First-principles data

| Compound | Symmetry | Case | Theory | Remark | Result | experiment |
|---|---|---|---|---|---|---|
| C6Cl2N4S2 | P21/c | at 6 GPa | MGGAC | - | calculated smallest direct gap 1.286 eV | - |
| TiMnFePt | F-43m | - | DFT-LDA | - | calculated band gap 0.00 eV | - |
| Mn₆Te₅S | R3 | under uniaxial strain of +1.6% in the [112̄0] direction | PET-OMat-S (machine-learned potential) | doubtful: it relaxed to a cell whose proportions differ from the given one's by over 8% | volume 22.2 Å³ per atom | - |
| NaScSn₂O₆ | R3 | - | SevenNet-l3i5+D3(BJ) (machine-learned potential) | - | bulk modulus 141 GPa | - |
| Cu₄LiAl | C2/m | +2% uniaxial deformation along [001], cell otherwise fixed | PET-OMat-S (machine-learned potential) | - | energy relative to the unstrained cell 2.350 meV/atom; uniaxial stress, positive in tension 2.937 GPa | - |
| FeIr3Ga2 | P4/mmm | +1% biaxial strain in the (110) plane | DFT (PBEsol) | - | density of states within about 0.2 eV of the Fermi level 0.497 states/eV per atom; spin polarisation near the Fermi level -49.57 %; largest spin moment on one atom 3.027 μB; energy relative to the unstrained cell 3.151 meV/atom; mean in-plane stress, positive in tension 3.802 GPa | - |
| PuGa | I4/mmm | - | DFT (PBEsol) | - | density of states within about 0.4 eV of the Fermi level 2.362 states/eV per atom; spin polarisation near the Fermi level 76.37 %; largest spin moment on one atom 4.986 μB | - |
| TiIrCuIn | F-43m | on the lattice of ZrIrCuIn | PET-OMat-S (machine-learned potential) | - | longitudinal speed of sound in a polycrystal 3.310 km/s; transverse speed of sound in a polycrystal 0.759 km/s; elastic Debye temperature 99.93 K | - |
| Fe₂Si | P3̄m1 | +1.6% uniaxial deformation along [0001], cell otherwise fixed | HSE12 | - | density of states within about 0.2 eV of the Fermi level 0.290 states/eV per atom; spin polarisation near the Fermi level -30.89 %; largest spin moment on one atom 3.063 μB | - |
| Sr₅Ga₅Sn | P6̄m2 | - | r2SCAN meta-GGA | - | lattice constant a 5.770 Å; lattice constant c 10.52 Å; density 4.958 g/cm³; mean distance to the nearest neighbour 3.055 Å | - |
| Hf₂Ru₂SiGe₃ | Amm2 | in the Hf₂Ni₂SiGe₃ lattice | r2SCAN+rVV10 | - | density of states within about 0.2 eV of the Fermi level 0.475 states/eV per atom | - |
| Sc4Ag2TlAl | R-3m | - | PET-OMat-S (machine-learned potential) | - | energy of formation -0.34 eV per atom | - |
| PtFeP₂ | P2₁/m | in the RuFeP₂ lattice | PBEsol+DMFT | - | largest lasting moment of a d shell in the paramagnet 0.239 μB; largest instantaneous moment of a d shell 1.601 μB; mass enhancement of the quasiparticles 1.252 | - |
| CoNi₃ | I4/mmm | - | r2SCAN meta-GGA | - | net moment 1.00 μB per atom | Co0.25Ni0.75 (alloy, fcc, Fm-3m): saturation moment per atom 0.876 μB (298 K) |
| Ge3SnSe2Te2 | P4mm | +1.6% uniaxial strain along [110] | HSE06 hybrid DFT | - | calculated band gap 0.60 eV | - |
| ScIn₂Ga₂N₅ | Immm | - | r2SCAN meta-GGA | - | volume 11.2 Å³ per atom | - |